Computed values

reaction MoOF4* + B* → MoOF3* + BF* on Mo(110) precovered with 23.2 B per nm², surface cell area 1.12 nm² by rev-vdW-DF2 (remark: this method missed its lab check on clean surfaces' barriers; the barrier may be too high, as the path starts above the reactants' lowest state; the barrier may be too low, as DFT didn't follow the whole path; DFT didn't follow the whole path) => barrier height from the separately adsorbed reactants 0.84 eV
reaction HCl* + O* → OH* + Cl* on Si-terminated ZrSi2(021) (axes c < a < b) by rev-vdW-DF2 (remark: this method missed its lab check) => barrier height from the separately adsorbed reactants 0.01 eV
H transfer from H2O2* to Me-amd* to form HMe-amd* and OOH* on Co(0001), HMe-amd: N,N'-dimethylacetamidine, Me-amd: N,N'-dimethylacetamidinate by r²SCAN+rVV10//rev-vdW-DF2 (remark: the same calculation in rev-vdW-DF2 missed its lab check; a reactant or product has no intact minimum) => barrier height from the separately adsorbed reactants 0.17 eV
Ni2Al3(10-11) surface reaction of H2O* with O* to yield 2 OH* (terminating layer Al) by optB88-vdW//rev-vdW-DF2 (remark: the same calculation in rev-vdW-DF2 missed its lab check) => barrier height from the separately adsorbed reactants 0.11 eV
TiCl4* + H* → TiCl3* + HCl* step on Si-terminated TiSi2(111) in the C54 structure at 17.6 nm⁻² H precoverage, surface cell area 1.36 nm² by rev-vdW-DF2 (remark: this method missed its lab check on clean surfaces' barriers; the surface itself rearranges; the layer has a lower arrangement that the search missed; the barrier may be too high, as the path starts above the reactants' lowest state; the layer rearranges into a higher form than its reference, and a lower one may exist; the search may have missed a lower arrangement of the layer; may include a further rebuilding of the surface) => barrier height from the separately adsorbed reactants 1.92 eV
surface step Al(CH3CH(CH2)CH3)2* + CuI* → Al(CH3CH(CH2)CH3)2I* + Cu* at θ-CuAl2 (101), Al/Cu termination by r²SCAN+rVV10//rev-vdW-DF2 (remark: the same calculation in rev-vdW-DF2 missed its lab check; only an estimate, as no saddle converged) => barrier height from the separately adsorbed reactants 0.35 eV
reaction Ru(C6H6)(chd)* + O* → Ru(C6H6)* + cyclo[CH(O)CH2CH2CHCHCH]* on Ru(10-15) precovered with 5.9 O per nm², 1.69 nm² cell, chd: 1,3-cyclohexadiene by rev-vdW-DF2 (remark: this method missed its lab check on clean surfaces' barriers; the layer rearranges into a higher form than its reference, and a lower one may exist; an adsorbate's ring lies on the surface, and has nearly left its metal; the barrier may be far too high, as the path may not begin at the reactant's lowest pose; the search may have missed a lower arrangement of the layer; the barrier may be too low, as DFT didn't follow the whole path; a lower path may have been missed; DFT didn't follow the whole path) => barrier height from the separately adsorbed reactants 1.92 eV
the reaction NiCl2* + SiCl3* → NiCl* + SiCl4* on Ni/Si-terminated NiSi(010) (axes b < a < c) by r²SCAN+rVV10//rev-vdW-DF2 (remark: the same calculation in rev-vdW-DF2 missed its lab check; the top lies below the separated reactants or products) => barrier height from the separately adsorbed reactants 0.69 eV
reaction H2O* + O* → 2 OH* on Ir(111) precovered with 9.7 O per nm², surface cell area 1.03 nm² by optB88-vdW//rev-vdW-DF2 (remark: the same calculation in rev-vdW-DF2 missed its lab check on clean surfaces' barriers; the layer rearranges into a higher form than its reference, and a lower one may exist; the search may have missed a lower arrangement of the layer) => barrier height from the separately adsorbed reactants 0.18 eV, E_a of the reverse step, with the products adsorbed apart as the reference 0.10 eV, ΔE_a,app (covered − clean), with gas-phase reference states 1.30 eV
the reaction AlH(CH3)2* + NiCl2* → AlH(CH3)2Cl* + NiCl* on Al-terminated NiAl(100) by rev-vdW-DF2 (remark: this method missed its lab check) => barrier height from the separately adsorbed reactants 0.33 eV
cyclo[C(O)CH2CH2CCHCH2CH2CH]_ad + O_ad → cyclo[C(O)CCH2CH2CHCCH2CH2]_ad + OH_ad on the (111) surface of Pt by rev-vdW-DF2 (remark: this method missed its lab check) => barrier height from the separately adsorbed reactants 1.02 eV
surface reaction Al(C2H5)3* + ZrF4* → Al(C2H5)3F* + ZrF3* on Al-terminated D0_23-ZrAl3(110) by optB88-vdW//rev-vdW-DF2 (remark: the same calculation in rev-vdW-DF2 missed its lab check; the barrier may be too low, as DFT didn't follow the whole path) => barrier height from the separately adsorbed reactants 1.39 eV
reaction Rh(CH2CHCHCH2)(Cp)* + O* → Rh(CH2CHCHCH2)* + cyclo[CH(O)CHCHCHCH]* on Rh(100) by rev-vdW-DF2 (remark: this method missed its lab check; an adsorbate's ring lies on the surface, and has nearly left its metal; only an estimate, as no saddle converged) => barrier height from the separately adsorbed reactants 1.53 eV